Task: estimate the DFT (PBEsol) result for a neutral Nb vacancy in a sheet of NbS2 (36-atom cell, S-rich).
Answer: formation enthalpy 3.23 eV

Q: What does HSE06@PBE give for the (110) surface of zinc-blende GaP in F-43m (5.8 Å film)?
A: The electron affinity χ is 4.71 eV.
In the lab, it shows an electron affinity of 3.45 eV (single crystal, (110) face, cleaved surface, approximate preliminary value, photoemission).

Q: What does r²SCAN+rVV10 give for Fe incorporated on the Pt sublattice (Fe(Pt)) in cubic cesium platinum iodide (Cs2PtI6) in Fm-3m, #225 (1 in 4) (remark: doubtful: the moment doesn't fit the electron count, so bands are partly filled on this k-mesh)?
A: The cell spin magnetic moment is 5.499 μ_B and the largest single-site spin moment (m_max) is 3.826 μ_B.

Q: What does DFT (PBEsol) give for a neutral O interstitial in Pb2TiSnO6 in I4mm (30-atom cell, from the pure elements)?
A: The formation enthalpy is 3.52 eV.